Simulation summary

Task: estimate the r2SCAN result for YCuMgS3 [Pnma].
Answer: mass density 4.14 g/cc, formation energy with respect to competing phases 53 meV/atom and cohesive energy E_c 4.67 eV/atom